[r²SCANh] ZnHfTeO6 in R3: computed band gap = 4.6 eV
[r²SCAN] Zr6CoAu in Pm-3: net magnetic moment = 0.0 μB per atom
[r²SCAN+D4] (PH3S)(PH3Se) in R3m: net magnetic moment = 0.0 μB per atom
[PBE] Fe2W2O9 in I4/m: density = 3.51 g/cm³, energy above competing phases = 33 meV/atom, cohesive energy = 6.00 eV/atom
[r²SCAN] Li3Fe4S7 in R3: computed least direct gap = 0.32 eV
[r²SCAN] GdIr5B3 in Pm: density = 16.26 g/cm³, energy above competing phases = 99 meV/atom, cohesive energy = 6.92 eV/atom, states at Fermi level = 0.34 per eV per atom
[r²SCAN] SrVTcB6 in Imm2: net magnetic moment = 0.0 μB per atom
[r²SCAN+rVV10] CuSeO4·H2O in P-1: largest atomic moment = 0.73 μB, magnetisation = 0.00 T, lead of parallel spins over the best other order = -5 meV per magnetic atom
[r²SCAN] GdLuAl6 in Fm-3m: formation energy = -0.4 eV per atom
[r²SCANh] Lu2ZnTiO6 in P2_1/c: computed band gap = 4.4 eV
[r²SCAN] Ti3V3Ge2B in P-62m, NSP calculation: formation energy = -0.6 eV per atom
[PBE] ReIr in Pmma: shear modulus = 231 GPa, Young's modulus = 575 GPa
[PBE] ZrSi2-type hafnium digermanide: shear modulus = 67 GPa, Young's modulus = 167 GPa
[r²SCAN+rVV10] CsRb2Tl2Br5 in Immm: density = 4.64 g/cm³, energy above competing phases = 32 meV/atom, cohesive energy = 3.01 eV/atom
[r²SCAN+U] SrMoF4 in I4/mcm: spin polarisation of a current along its best direction = 0.0 %, largest altermagnetic splitting = 0.00 eV, mean altermagnetic splitting = 0.000 eV, lead of the best altermagnetic order over the best other = -15.7 meV per magnetic atom
[HSE06] CaUF6 in P2_1/m: band gap by HSE06 = 3.56 eV